r2SCAN+rVV10 predicts that a surface O atom (bonded to 3 Al; 2.8 Å below the adsorbate-free surface's top heavy atom) beside intact adsorbed pyridine on clean amorphous Al<sub>2</sub>O<sub>3</sub> surface (0.90 nm⁻² coverage) (remark: one small patch, and a learned potential made the glass; a bond of the surface opens) has a shortest bond length O-Al of 1.77 Å and a longest bond length O-Al of 1.87 Å.